{"formula": "aluminum vanadium oxide (AlVO4)", "sg": "Cmcm", "xc": "DFT-r2SCAN", "shear modulus [GPa]": 76, "Young's modulus E [GPa]": 188}
{"formula": "radium calcium oxide (RaCa2O3)", "sg": "P-3m1", "case": "(10-10) facet", "xc": "DFT-r2SCAN", "surface energy σ [J/m^2]": 0.5}
{"formula": "hafnium zirconium carbide (HfZrC)", "sg": "C2/m", "xc": "the Boltzmann equation for a metal (on r2SCAN's electron-phonon coupling, with PBEsol's spin-orbit correction)", "electronic mean free path ℓ at T = 300 K from r²SCAN, with any spin–orbit coupling correction included [nm]": 5.1, "phonon contribution to the electrical resistivity at 300 K [micro-ohm cm]": 32.22, "electrical resistivity of a square nanowire 8 nm wide at 300 K (r2SCAN, with any SOC correction) [micro-ohm cm]": 42.2, "electron Drude lifetime τ_D at T = 300 K from r2SCAN, with spin–orbit correction if any [fs]": 10.2, "ρ_max/ρ_min over directions (r2SCAN, SOC-corrected where applicable)": 1.95, "lowest principal value of ρ_e-ph at 300 K from r2SCAN with any correction for spin-orbit interaction [micro-ohm cm]": 26.66}
{"formula": "CdCN2", "sg": "R-3m", "xc": "Boltzmann equation in r2SCAN", "fraction of the phonon thermal conductivity carried by interband tunneling at 300 K (r2SCAN BTE) [%]": 7.72, "max/min LTC anisotropy at 300 K (DFT-r2SCAN + BTE)": 1.65, "worst-direction phonon thermal conductivity k_ph at 300 K (Boltzmann transport, r2SCAN) [W m⁻¹ K⁻¹]": 5.65, "average phonon linewidth-to-frequency ratio at 300 K from the Boltzmann transport equation with r2SCAN [%]": 4.57, "mean κ_lat at T = 300 K obtained by solving the phonon Boltzmann equation with r2SCAN force constants [W m⁻¹ K⁻¹]": 6.87}
{"formula": "Be2Si2As3P", "sg": "C2", "xc": "DFT-r2SCAN", "density [g cm⁻³]": 3.73, "energy above the lowest-energy combination of other phases [meV atom⁻¹]": 4, "cohesive energy (E_coh) [eV/atom]": 3.95}
{"formula": "ordered Cd0.25Zn0.75S", "sg": "Pmn2_1", "xc": "strained cells' stresses (r2SCAN)", "longitudinal elastic modulus (AMSET input) [GPa]": 112}
{"formula": "calcium copper silicide (CaCu2Si2)", "sg": "I4/mmm", "xc": "DFT-PBEsol", "calculated electronic band gap [eV]": 0.0}
{"formula": "intermetallic HfFe6Ga6", "sg": "Immm", "xc": "DFT-r2SCAN", "bulk modulus B [GPa]": 139}
{"formula": "zinc scandium oxide (Zn2Sc2O5)", "sg": "R3m", "xc": "DFT-r2SCAN", "density [g cm⁻³]": 4.55, "energy above the lowest-energy combination of other phases [meV atom⁻¹]": 106, "cohesive energy (E_coh) [eV/atom]": 5.57}
{"formula": "MgCd4Se5", "sg": "P3m1", "xc": "DFT-HSE06", "remark": "without LO-TO splitting", "highest phonon wavenumber at q = 0 (without LO–TO splitting) [1/cm]": 309}
{"formula": "La3AsS2", "sg": "Immm", "xc": "DFT-PBEsol", "phonon-limited resistivity along the most conductive direction at 300 K [micro-ohm cm]": 16.07, "resistivity anisotropy ρ_max/ρ_min": 1.08, "electron-phonon resistivity at 77 K in the Ziman approximation [micro-ohm cm]": 2.68, "temperature coefficient of resistivity (TCR) due to electron-phonon scattering at 300 K [% per K]": 0.360, "electron momentum relaxation time at 300 K (Drude model) [fs]": 13.3, "plasma frequency (PBEsol) [eV]": 4.72}
{"formula": "intermetallic NaDyPb6", "sg": "P4/mmm", "xc": "r2SCAN, with independent particles", "extinction coefficient k of the film at 365 nm": 3.09, "365 nm refractive index (RI) of the film": 1.18}